Calculated properties

Formula & Case & Functional & Remark & Result \\
\hline
near-interface C dangling bond with three Si neighbours in SiO$_2$ on the polar 4H-SiC surfaces & 0.8 Å into the 4H-SiC from interface 2, the C face, (000-1), of 4H-SiC against SiO2, total charge 0, reaction: C-F → bare C + F in a nearby bond & HISS & one path at one site in one model; a lower spin state wasn't relaxed; not checked against measurements & E$_a$,fwd 4.85 eV \\
SiO2 on Si(001) (model 2) & Si dangling bond (backed by three Si, a model of the Pb1 centre) near the interface, 1.1 Å into the Si from interface 2, total charge 0, reaction: Si• + H2O → Si-OH + H & LC-ωPBE & one path at one site in one model; the released atom ends up bonded, not free; not checked against measurements & E$_a$,fwd 1.16 eV; reverse barrier 0.94 eV; ΔE$_{rxn}$ 0.22 eV \\